PET-OMat-S (machine-learned potential) gives MoW7N8 in Imm2 a cell volume per atom of 10 A^3/atom. PBEsol predicts that Y₆Ga₂Al in P6̄2m has a cell volume per atom of 26 A^3/atom. PBEsol gives AsP₃ in R3 a cell volume per atom of 19 A^3/atom. PET-OMAD-S (machine-learned potential) predicts that LaAg₃In₂ in P6₃/mmc has a cell volume per atom of 22 A^3/atom. PBEsol predicts that Pd₃AuBi₆Sb₂ in R3̄ has a cell volume per atom of 25 A^3/atom. r²SCAN+D3(BJ) gives Zr3TiS4Se4 in Cm a cell volume per atom of 24 A^3/atom. HSE06 gives Sc₃Cu₃SeS₅ in P31m a cell volume per atom of 19 A^3/atom. r²SCAN gives YAu₂ in I4/mmm a cell volume per atom of 21 A^3/atom. r²SCAN gives MgSc₄Zr in P4/mmm a cell volume per atom of 24 A^3/atom. PBEsol gives ZrTiNb2Si8 in C222 a cell volume per atom of 15 A^3/atom. MACE-MPA-0 (machine-learned potential) gives Cs2In2As2O in C2/m a cell volume per atom of 31 A^3/atom. BEEF-vdW predicts that MgNi₃PdAg₄ in Imm2 has a cell volume per atom of 16 A^3/atom.